First-principles data

Within DFT-r2SCAN, CrRu₃ (space group P6₃/mmc) is found to have an electronic density of states near the Fermi level (within about 0.2 eV) of 1.028 states/eV per atom.
Within DFT-HSE06, the (100) surface plane of MoPtNi₂ (space group I4/mmm) (7.5 Å film) is found to have a work function of 4.95 eV.
A (11-20) film of Ca2SF2 (about 10 Å thick (on the ordered crystal's own axes), with Sr for the outermost Ca) was studied in DFT-PBEsol, where its IP equals 4.05 eV.
Within DFT-r2SCAN, La₈SiGe₇ (space group Cm) is found to have an electronic density of states near the Fermi level (within about 0.4 eV) of 0.745 states/eV per atom and an alloy formation enthalpy from the Cmcm parent compounds LaGe and LaSi of 2.183 meV/atom.
Rb2OsCl4Br2 (space group I4/mmm) was studied in SevenNet-l3i5 (machine-learned potential), where its G_H equals 3.91 GPa, its Hill-averaged Young's modulus equals 10.34 GPa, its elastic modulus C11 equals 16.02 GPa, its elastic modulus C12 equals 5.91 GPa, its elastic modulus C13 equals 7.86 GPa and its elastic modulus C33 equals 12.78 GPa.
Fe on the Ir site in MgIrP (space group P2₁/c) (1 in 8) was studied in DFT-r2SCAN, where its ΔE_sub equals 1.38 eV.
Within DFT-PBEsol, WCoRh₇ (space group Fmm2) is found to have an electronic density of states near the Fermi level (within about 0.4 eV) of 1.119 states/eV per atom, an electron spin polarization in an energy window around E_F of -5.24 % and a maximum site-projected spin moment of 0.814 μ_B.
Within DFT-r2SCAN, B on the Si site in Cu₂ZnSiS₂Se₂ (space group Fmm2) (1 in 4) is found to have a ΔE_sub of 1.16 eV.
A neutral Te interstitial in RbTe (space group Pbam) (32-atom cell, Te-rich) was studied in PET-OMat-S (machine-learned potential), where its defect formation enthalpy ΔH_f equals 0.53 eV.
The (110) surface plane of MgScRhPd (space group F4̄3m) (4.5 Å film) was studied in DFT-HSE06, where its work function equals 3.87 eV.
The (110) surface plane of Hf₂Au₃Cu (space group P4mm) (4.9 Å film) was studied in optB88-vdW (remark: doubtful), where its electronic density of states near the Fermi level (within about 0.2 eV) equals 0.374 states/eV per atom.
Within DFT-HSE06, the (100) surface of Cu2InAlTe4 (space group I-4) (6.1 Å film) is found to have a calculated energy band gap of 1.51 eV.
The (010) surface plane of SrMn₂F₆ (space group C2/m) (4.1 Å film) was studied in r2SCAN+rVV10 (remark: not the ground state; doubtful: it includes the strain energy of another functional's geometry), where its surface energy equals 0.51 J/m2.
Neutral Ga on the La site in La₂PdZn₄Ga₃ (space group P4̄m2) (30-atom cell, from the pure elements) was studied in DFT-HSE06 (remark: doubtful: it includes the strain energy of another functional's geometry), where its defect formation enthalpy ΔH_f equals 3.65 eV.
W on the Nb site in TiNbGe (space group I4/mmm) (1 in 10) was studied in HSEsol, where its electronic density of states near the Fermi level (within about 0.4 eV) equals 0.410 states/eV per atom.
Within DFT-PBEsol, NaRhS₂ (space group P3̄m1) is found to have an incompressibility of 73 GPa.
In on the Ge site (site 2 of 3) in Ge₅Te₆ (space group C2/m) (1 in 15) was studied in r2SCAN+rVV10, where its ΔE_sub equals -0.87 eV.
Within TASK, LaBiAl₂O₆ (space group R3) is found to have a calculated largest spacing between adjacent energy levels near the Fermi level of 4.629 eV and a calculated HOMO-LUMO energy gap ΔE_HL of 4.629 eV.
Within DFT-HSE06, neutral Sn on the Ge site (site 2 of 3) in SnGe₃Si₁₀ (space group Cm) (28-atom cell, from the pure elements) (remark: doubtful: it includes the strain energy of another functional's geometry) is found to have a defect formation enthalpy ΔH_f of 0.41 eV.
Within WC, Se substituting for Br (5-fold site) in CsBeBr3 (space group C2/m) (1 in 24) is found to have a total spin magnetic moment of the cell of 1 μ_B and a maximum site-projected spin moment of 0.352 μ_B.
I on the S site (next to 3 Mo) in NbMo₃S₄Se₄ (space group Pmm2) (1 in 16) was studied in rVV10, where its ΔE_sub equals 0.95 eV.
Within DFT-PBEsol, neutral Nb on the Pt site in Nb₄Pt (space group Fmmm) (35-atom cell) is found to have an electronic density of states near the Fermi level (within about 0.4 eV) of 0.973 states/eV per atom.
Pd on the Bi site in rhombohedral Ba₂BiTaO₆ (1 in 4) was studied in DFT-HSE06, where its maximum site-projected spin moment equals 1.552 μ_B.
Within DFT-PBEsol, the (110) surface plane of Rb₂TiBr₄I₂ (space group C2/m) (12.4 Å film) is found to have a calculated direct gap E_g,dir of 1.203 eV.